Calculated properties

Ir2Pt (010) (No. 63), 11.6 Å thick film; HSE12s (remark: doubtful: it includes the strain energy of another functional's geometry); surface energy: 2.45 J/m2
HfPd2Cu (100) (No. 139), 7.9 Å thick film; HSE (remark: doubtful: it includes the strain energy of another functional's geometry); surface energy: 2.00 J/m2
TiTaIr2 (110) (No. 123), 4.1 Å thick film; DFT-LDA (remark: doubtful: it includes the strain energy of another functional's geometry); surface energy: 2.88 J/m2
ZnO (R3m), (11-20) surface, 9.7 Å film; r²SCAN (remark: doubtful: the cell isn't fully relaxed); surface energy: 1.16 J/m2
Mg3Ru2PtSn3 (10-10) (No. 189), 12.9 Å thick film; SevenNet-0 (machine-learned potential); surface energy: 0.87 J/m2
Sc3Pd2 (110) (No. 123), 9.2 Å thick film; DFT-LDA (remark: doubtful: it includes the strain energy of another functional's geometry); surface energy: 1.42 J/m2
Sc3Se2S2 (110) (No. 12), 7.0 Å thick film; rev-vdW-DF2 (remark: doubtful: it includes the strain energy of another functional's geometry); surface energy: 0.96 J/m2
BaCaSn (001) (No. 62), 9.6 Å thick film; PBEsol+D3(BJ) (remark: doubtful: it includes the strain energy of another functional's geometry); surface energy: 0.92 J/m2
PtCu3 (Pm-3m), (111) surface, 6.4 Å film; DFT-LDA (remark: doubtful: it includes the strain energy of another functional's geometry); surface energy: 1.89 J/m2
BaPdGe2 (R-3m), (11-20) surface, 8.6 Å film; PET-OMAD-S (machine-learned potential); surface energy: 0.71 J/m2
ordered LaP0.2As0.8 (010) (No. 71), 6.1 Å thick film; vdW-DF3-opt1 (remark: doubtful: it includes the strain energy of another functional's geometry); surface energy: 0.75 J/m2
AlSiO3 (P-31m), (10-10) surface, 12.3 Å film; r²SCAN; surface energy: 1.56 J/m2
CaRh2GaSi (100) (No. 129), 6.2 Å thick film; HSE (remark: doubtful: it includes the strain energy of another functional's geometry); surface energy: 1.39 J/m2
Sc3BC3 (P4/mmm), (110) surface, 9.3 Å film; GGA-PBEsol; surface energy: 1.32 J/m2
Pt2PdNi6 (P42/mnm), (100) surface, 3.8 Å film; r²SCAN; surface energy: 2.23 J/m2
InAl2P2Sb (I-4m2), (100) surface, 8.2 Å film; r²SCAN; surface energy: 0.73 J/m2